When trigonal TiIrCuAl5 (P3m1, #156) ((0001)-plane biaxial strain: +1%) is calculated with DFT-LDA, the average DOS within approximately ±0.2 eV of the Fermi level is 0.464 states/eV per atom.

We ran HSE on CdSnSb2 (Pmn21) and found that its calculated band gap is 0.0 eV.